Calculated properties

TiV5Mo6 (Immm) was studied in DFT (r2SCAN), where its wavelength of the dip in R(λ) equals 420 nm and its R_min at the reflectivity dip equals 55 %.